{"compound": "cobalt", "space_group": "Fm-3m", "system": "[010] step on the (100) surface, obtained from the unreconstructed stepped (401) surface with single-layer steps and 6.9 Å terraces", "method": "RPBE on rescaled PBEsol geometries", "remark": "the same calculation in r2SCAN+rVV10 missed its lab check", "step formation energy per period [meV]": 367, "step formation energy per length [meV/Å]": 103.4}